DFT results

Formula	Space group	Method	Result
Ce2AcNpO8	Pmmm	DFT (r2SCAN)	nearest neighbours (Np–O) 2.17 Å; nearest neighbours (Ce–O) 2.32 Å; nearest neighbours (Ac–O) 2.51 Å
MoCoPt6	C2/m	DFT (r2SCAN)	nearest neighbours (Pt–Pt) 2.72 Å; nearest neighbours (Mo–Pt) 2.73 Å; nearest neighbours (Co–Pt) 2.75 Å